1. bare tetragonal SrTiO3(001), SrO-ended, ordered monolayer of the alcohol C4H10O (R-OH → RO* + H*, R = butyl, H* on a surface anion): rev-vdW-DF2 (remark: not checked against measurements; a small difference, which magnifies errors) differential reaction energy per molecule from 3.30 to 4.95 molecules/nm² (negative = favorable) -1.2 eV
2. unmodified copper (110), ordered monolayer of the thiol C8H18S (R-SH → RS* + ½ H2, R = octyl): r2SCAN+rVV10 on rev-vdW-DF2 geometries (remark: not checked against measurements; without the metal adatoms that real thiolates bind; a thicker slab binds a little more weakly; a small difference, which magnifies errors) differential reaction energy per molecule from 3.72 to 4.46 molecules/nm² (negative = favorable) -2.6 eV, differential reaction energy per molecule from 4.46 to 5.58 molecules/nm² (negative = favorable) -2.3 eV
3. bare Au(111), ordered monolayer of the carboxylic acid C12H24O3 (R-COOH → RCOO* + ½ H2, R = 11-hydroxyundecyl): rev-vdW-DF2 (remark: not checked against measurements; without the herringbone reconstruction; a small difference, which magnifies errors) differential reaction energy per molecule from 3.92 to 4.58 molecules/nm² (negative = favorable) -0.4 eV, differential reaction energy per molecule from 4.58 to 5.49 molecules/nm² (negative = favorable) -1.3 eV
4. unmodified iridium (111), ordered monolayer of the thiol C12H10S (R-SH → RS* + ½ H2, R = biphenyl-4-yl): BEEF-vdW on rev-vdW-DF2 geometries (remark: not checked against measurements; a thicker slab probably binds a little more strongly; a small difference, which magnifies errors) differential reaction energy per molecule from 3.93 to 4.49 molecules/nm² (negative = favorable) 1.0 eV, differential reaction energy per molecule from 4.49 to 5.24 molecules/nm² (negative = favorable) 0.5 eV
5. clean AlN(10-10) surface, ordered monolayer of the thiol C2H6S (R-SH → RS* + H*, R = ethyl, H* on a surface anion): r2SCAN+rVV10 on rev-vdW-DF2 geometries (remark: not checked against measurements; a small difference, which magnifies errors) differential reaction energy per molecule from 2.59 to 3.24 molecules/nm² (negative = favorable) -3.4 eV, differential reaction energy per molecule from 3.24 to 4.32 molecules/nm² (negative = favorable) -3.0 eV
6. clean rutile TiO2(110) slab, ordered monolayer of the sulfonic acid C8H18O3S (R-SO3H → RSO3* + H*, R = octyl, H* on a surface anion): optB88-vdW on rev-vdW-DF2 geometries (remark: not checked against measurements; sensitive to the slab's thickness; a small difference, which magnifies errors) differential reaction energy per molecule from 2.61 to 3.49 molecules/nm² (negative = favorable) -2.2 eV
7. unmodified tantalum (110), ordered monolayer of the carboxylic acid C9H18O2 (R-COOH → RCOO* + ½ H2, R = octyl): r2SCAN+rVV10 on rev-vdW-DF2 geometries (remark: not checked against measurements; a small difference, which magnifies errors; at one density or more, a carboxylate has bent over, and binds through its carbon too) differential reaction energy per molecule from 4.35 to 5.21 molecules/nm² (negative = favorable) -2.9 eV
8. unmodified molybdenum (110), ordered monolayer of C6H6O (R-OH → RO* + ½ H2, R = phenyl): BEEF-vdW on rev-vdW-DF2 geometries (remark: not checked against measurements; a small difference, which magnifies errors; at one density or more, a ring has leant over, and binds through its carbons) differential reaction energy per molecule from 3.58 to 4.09 molecules/nm² (negative = favorable) -2.6 eV, differential reaction energy per molecule from 4.09 to 4.77 molecules/nm² (negative = favorable) -2.7 eV